Computed values

SmLaFe2Sn4 (Cmcm) / DFT (PBE) / E_form -0.30 eV atom⁻¹
CdSbS2Br (C2/m, no. 12), under uniaxial strain of -3% in the [100] direction / r2SCAN meta-GGA / static dielectric constant ε_0 37.2
intermetallic TiCoNi2Al2 (Amm2, no. 38) / AM05 / cell volume per atom 12.1 Å^3/atom
ZrNb7N8 (zirconium niobium nitride) (Pmmm, no. 47) / DFT (PBE) (remark: doubtful: it includes the strain energy of another functional's geometry) / E_form -1.26 eV atom⁻¹